DFT results

formula & space group & method & calculated lowest direct bandgap [eV] \\
\hline
Cs2Ni3S4 & Fmmm & DFT (PBE) & 1.01 \\